At the DFT (PBEsol) level, HfTa2Al2 (P4/mbm) shows an average DOS within approximately ±0.2 eV of the Fermi level of 0.529 states/eV per atom, a shear modulus (VRH average) of 103.2 GPa, a Hill Young's modulus E<sub>H</sub> of 255.0 GPa, an elastic stiffness c11 of 299.5 GPa, an elastic stiffness c12 of 61.89 GPa and an elastic stiffness c13 of 122.5 GPa.
According to r²SCAN+D3(BJ), VTe<sub>4</sub> (P4/nbm, no. 125) has an average DOS within approximately ±0.2 eV of the Fermi level of 0.162 states/eV per atom, a degree of spin polarisation around E<sub>F</sub> of 34.28 % and a largest on-site spin moment of 1.791 Bohr magnetons.
According to PBEsol+D3(BJ), SrAuGa2Sn (Imm2) has an average DOS within approximately ±0.2 eV of the Fermi level of 0.320 states/eV per atom.
According to HSE06 hybrid DFT, HfTaB<sub>4</sub> (11-20) (P6/mmm, no. 191) (4.7 Å thick film) has an average DOS within approximately ±0.2 eV of the Fermi level of 0.310 states/eV per atom.
According to r2SCAN meta-GGA, V<sub>5</sub>Ru<sub>6</sub>Si (010) (Cmmm, no. 65) (19.0 Å thick film) has an average DOS within approximately ±0.2 eV of the Fermi level of 0.945 states/eV per atom.
At the HSE12s level, Ta<sub>2</sub>Mo<sub>3</sub> (110) (P4/mmm, no. 123) (9.0 Å thick film) (remark: doubtful) shows an average DOS within approximately ±0.2 eV of the Fermi level of 0.579 states/eV per atom.
At the DFT (PBEsol) level, a (0001)-oriented film of TaNb<sub>2</sub>Co<sub>9</sub> (film thickness ~12 Å, plane indexed on the ordered lattice, Pt replacing the outermost Co atoms) shows an average DOS within approximately ±0.2 eV of the Fermi level of 0.851 states/eV per atom, a degree of spin polarisation around E<sub>F</sub> of 0.45 % and a largest on-site spin moment of 0.358 Bohr magnetons.
At the HSE06 hybrid DFT level, the (001) surface of Li2AuSn2 (I41/amd) (19.6 Å film) (remark: doubtful) shows an average DOS within approximately ±0.2 eV of the Fermi level of 0.316 states/eV per atom.
At the r2SCAN meta-GGA level, the (010) surface of Ag3GaAl2 (Pmmn) (17.5 Å film) (remark: doubtful) shows an average DOS within approximately ±0.2 eV of the Fermi level of 0.227 states/eV per atom.
At the mBEEF level, Eu<sub>2</sub>O<sub>2</sub>S (P-3m1, no. 164) shows an average DOS within approximately ±0.2 eV of the Fermi level of 0.852 states/eV per atom, a degree of spin polarisation around E<sub>F</sub> of 100 % and a largest on-site spin moment of 6.184 Bohr magnetons.
At the HSE06 hybrid DFT level, a (11-20)-oriented film of SrIrNiZn (ca. 8 Å thick) shows an average DOS within approximately ±0.2 eV of the Fermi level of 0.440 states/eV per atom.
At the r²SCAN+SOC level, TiRh<sub>4</sub>Al<sub>5</sub> (110) (P4/mmm, no. 123) (4.2 Å thick film) shows an average DOS within approximately ±0.2 eV of the Fermi level of 0.671 states/eV per atom.
At the DFT (PBEsol) level, Ta<sub>2</sub>MoGa (110) (P4/mmm, no. 123) (4.7 Å thick film) shows an average DOS within approximately ±0.2 eV of the Fermi level of 0.820 states/eV per atom.
At the r2SCAN meta-GGA level, HfGeS (100) (P4/nmm, no. 129) (7.2 Å thick film) (remark: doubtful) shows an average DOS within approximately ±0.2 eV of the Fermi level of 0.038 states/eV per atom.
At the HSE06 hybrid DFT level, Ti3Ru3Ni2Al2 (Amm2) shows an average DOS within approximately ±0.2 eV of the Fermi level of 0.374 states/eV per atom.
At the DFT (PBEsol) level, Pt<sub>2</sub>NiSi<sub>4</sub> (R-3m, no. 166) shows an average DOS within approximately ±0.2 eV of the Fermi level of 0.344 states/eV per atom.
According to r2SCAN meta-GGA, ZrNiGe (11-20) (P6<sub>3</sub>mc, no. 186) (6.1 Å thick film) has an average DOS within approximately ±0.2 eV of the Fermi level of 1.054 states/eV per atom.
According to vdW-DF2, the (110) surface of La2ZnIn (P4/mmm) (10.6 Å film) (remark: doubtful: the cells may differ in a second way, such as a distortion that only some of them made, so their differences needn't come from the stated change) has an average DOS within approximately ±0.2 eV of the Fermi level of 0.986 states/eV per atom.
According to HSE06 hybrid DFT, Hf<sub>2</sub>Ta<sub>2</sub>C<sub>3</sub> (R3m, no. 160) has an average DOS within approximately ±0.2 eV of the Fermi level of 0.240 states/eV per atom.
At the HSE06 hybrid DFT level, a (101)-oriented film of CaCu<sub>4</sub>Zn<sub>4</sub> (film thickness ~11 Å, plane indexed on the ordered lattice, Mn replacing the outermost Cu atoms) shows an average DOS within approximately ±0.2 eV of the Fermi level of 0.355 states/eV per atom, a degree of spin polarisation around E<sub>F</sub> of -3.91 % and a largest on-site spin moment of 4.458 Bohr magnetons.
According to HSE06 hybrid DFT, pyrite-type LiO<sub>2</sub> (001) (12.0 Å thick film) has an average DOS within approximately ±0.2 eV of the Fermi level of 0.245 states/eV per atom.
According to HSE06+D3(BJ), a 2D form of Hf<sub>3</sub>VSe<sub>6</sub>Te<sub>2</sub> (Pm, no. 6) (layer count 2) has an average DOS within approximately ±0.2 eV of the Fermi level of 0.225 states/eV per atom, a degree of spin polarisation around E<sub>F</sub> of 36.56 % and a largest on-site spin moment of 1.823 Bohr magnetons.
According to r2SCAN meta-GGA, the (11-20) surface of Li2UN2 (P-3m1) (3.4 Å film) has an average DOS within approximately ±0.2 eV of the Fermi level of 0.252 states/eV per atom, a degree of spin polarisation around E<sub>F</sub> of 96.03 % and a largest on-site spin moment of 1.616 Bohr magnetons.
At the BEEF-vdW level, 2H-NbTe<sub>2</sub> shows an average DOS within approximately ±0.2 eV of the Fermi level of 0.989 states/eV per atom.
At the optPBE-vdW level, the (101) surface of Hf4SnGe (P4/mcc) (8.4 Å film) shows an average DOS within approximately ±0.2 eV of the Fermi level of 0.760 states/eV per atom.
According to DFT (PBEsol), Sc<sub>4</sub>Ir<sub>2</sub>Rh (0001) (R-3m, no. 166) (21.9 Å thick film) has an average DOS within approximately ±0.2 eV of the Fermi level of 0.530 states/eV per atom.
At the DFT (PBEsol) level, a (110)-oriented film of HfIrSn (approximately 9 Å thick, with Pt on the outermost Ir sites) shows an average DOS within approximately ±0.2 eV of the Fermi level of 0.973 states/eV per atom.
According to r2SCAN meta-GGA, a (001)-oriented film of EuCrO<sub>3</sub> (ca. 8 Å thick) (remark: not the ground state) has an average DOS within approximately ±0.2 eV of the Fermi level of 0.588 states/eV per atom, a degree of spin polarisation around E<sub>F</sub> of 100 % and a largest on-site spin moment of 6.309 Bohr magnetons.
At the HISS level, the (11-20) surface of CaY3 (P-6m2) (5.4 Å film) shows an average DOS within approximately ±0.2 eV of the Fermi level of 1.244 states/eV per atom.
According to r2SCAN meta-GGA, the (101) surface of Hf3Si2 (P4/mbm) (6.4 Å film) has an average DOS within approximately ±0.2 eV of the Fermi level of 0.806 states/eV per atom.
According to HSE06 hybrid DFT, Zr<sub>2</sub>Co<sub>2</sub>Au (P4/mbm, no. 127) has an average DOS within approximately ±0.2 eV of the Fermi level of 0.622 states/eV per atom.
According to r2SCAN meta-GGA, Ca<sub>2</sub>Pd<sub>2</sub>In<sub>3</sub> (100) (C2/m, no. 12) (9.5 Å thick film) has an average DOS within approximately ±0.2 eV of the Fermi level of 0.555 states/eV per atom.